Computed values

crystal  case  theory  remark  log10 of the forward rate constant in s⁻¹ (200 °C)  log10 of the forward rate constant in s⁻¹ (300 °C)  log10 of the forward rate constant in s⁻¹ (400 °C)
CH3CH(CH3)OH* dissociation to CH3CH(CH3)O* and H* on the Rh(111) surface at a Cp precoverage of 1.9 nm⁻²  1.57 nm² cell  harmonic transition-state theory on optB88-vdW//rev-vdW-DF2  the same calculation in rev-vdW-DF2 missed its lab check on clean surfaces' barriers; may be too fast, as any rise to the separated fragments isn't counted  8.2  8.9  9.5